{"compound": "Ca2FeIrO6", "space_group": "C2/m", "method": "DFT-r2SCAN", "remark": "not the ground state", "largest atomic spin magnetic moment [Bohr magnetons]": 3.951}
{"compound": "rhombohedral RuGaF6", "space_group": "R-3", "method": "mBJ", "largest atomic spin magnetic moment [Bohr magnetons]": 0.906}
{"compound": "tetragonal LiMnSb", "space_group": "P4/nmm", "method": "DFT-PBEsol", "largest atomic spin magnetic moment [Bohr magnetons]": 3.780}
{"compound": "orthorhombic CoTeO3", "space_group": "Pnma", "system": "(001)-oriented surface, t_film = 10.5 Å", "method": "DFT-PBEsol", "remark": "not the ground state; doubtful: the result may have an error that comes from the set-up or the analysis", "largest atomic spin magnetic moment [Bohr magnetons]": 2.463}
{"compound": "trigonal RbIrPoO6", "space_group": "P312", "method": "DFT-r2SCAN", "largest atomic spin magnetic moment [Bohr magnetons]": 0.992}
{"compound": "tetragonal Na2SrCoO4", "space_group": "I-4", "system": "(100)-oriented surface, t_film = 14.2 Å", "method": "DFT-PBEsol", "largest atomic spin magnetic moment [Bohr magnetons]": 1.912}
{"compound": "In2VO5", "space_group": "Cmcm", "system": "(001) surface, 15.4 Å film", "method": "r²SCAN+D3(BJ)-ATM", "largest atomic spin magnetic moment [Bohr magnetons]": 0.875}
{"compound": "trigonal Ba3TiFe2O9", "space_group": "P-3m1", "method": "PBEsol+SOC", "remark": "doubtful: the moment doesn't fit the electron count, so bands are partly filled on this k-mesh", "largest atomic spin magnetic moment [Bohr magnetons]": 3.025, "largest absolute orbital contribution to an atom's magnetic moment [Bohr magnetons]": 0.019}
{"compound": "β-Mn3Al9Si", "method": "MS0", "largest atomic spin magnetic moment [Bohr magnetons]": 1.826}
{"compound": "trigonal Li3NdBi2", "space_group": "P-3m1", "system": "(10-10)-oriented surface, t_film = 8.1 Å", "method": "PBEsol+SOC", "largest atomic spin magnetic moment [Bohr magnetons]": 3.127, "largest absolute orbital contribution to an atom's magnetic moment [Bohr magnetons]": 2.177}
{"compound": "monoclinic BaCuCrTe3", "space_group": "P21/m", "system": "(010)-oriented surface, t_film = 4.2 Å", "method": "DFT-PBEsol", "largest atomic spin magnetic moment [Bohr magnetons]": 3.038}
{"compound": "monoclinic NiC2O4", "space_group": "P21/c", "method": "DD-RSH-CAM", "remark": "not the ground state", "largest atomic spin magnetic moment [Bohr magnetons]": 1.847}
{"compound": "monoclinic RhSe2O8", "space_group": "C2/m", "method": "vdW-DF", "largest atomic spin magnetic moment [Bohr magnetons]": 0.524}
{"compound": "tetragonal NiAsO4", "space_group": "I41md", "system": "(100)-oriented surface, t_film = 9.3 Å", "method": "GAM", "largest atomic spin magnetic moment [Bohr magnetons]": 1.018}
{"compound": "cubic FeV2O4", "method": "HISS", "largest atomic spin magnetic moment [Bohr magnetons]": 3.400}
{"compound": "monoclinic NaYPO4F", "space_group": "C2/m", "system": "hafnium dopant on an yttrium site, substituted fraction x = 1/4", "method": "AM05", "remark": "doubtful: differences from other cells or methods may come from unequal k-meshes, smearings or other settings", "largest atomic spin magnetic moment [Bohr magnetons]": 0.699}
{"compound": "orthorhombic BaUSi2O8", "space_group": "Cmcm", "system": "neutral oxygen vacancy defect (site 2 of 5), 24 atoms/cell", "method": "DFT-PBEsol", "remark": "doubtful: differences from other cells or methods may come from unequal k-meshes, smearings or other settings", "largest atomic spin magnetic moment [Bohr magnetons]": 1.065}
{"compound": "Ba2CuGe2O7", "space_group": "P-421m", "system": "(100) surface, 12.7 Å film", "method": "PBEsol+U", "largest atomic spin magnetic moment [Bohr magnetons]": 0.686}
{"compound": "orthorhombic ordered TiBr0.5I2.5", "space_group": "Amm2", "system": "chlorine dopant on an iodine site (site 3 of 3), substituted fraction x = 1/20", "method": "r²SCAN+D3(BJ)", "largest atomic spin magnetic moment [Bohr magnetons]": 0.936}
{"compound": "trigonal RaFeTeO6", "space_group": "P312", "method": "r²SCAN+rVV10", "remark": "doubtful: the run may have ended in a false, metastable or unconverged electronic or spin state", "largest atomic spin magnetic moment [Bohr magnetons]": 3.413}
{"compound": "triclinic V2AgO6", "space_group": "P-1", "method": "DFT (LDA)", "largest atomic spin magnetic moment [Bohr magnetons]": 0.406}
{"compound": "BaIrSbO6", "space_group": "P312", "system": "(11-20) surface, 10.6 Å film", "method": "BLYP", "largest atomic spin magnetic moment [Bohr magnetons]": 0.639}
{"compound": "cubic In15PdSb16", "space_group": "I-43m", "method": "TM", "remark": "doubtful", "largest atomic spin magnetic moment [Bohr magnetons]": 0.014}
{"compound": "ferrous pseudobrookite (FeTi2O5)", "system": "(001)-oriented surface, t_film = 5.0 Å", "method": "r²SCAN+rVV10", "largest atomic spin magnetic moment [Bohr magnetons]": 3.508}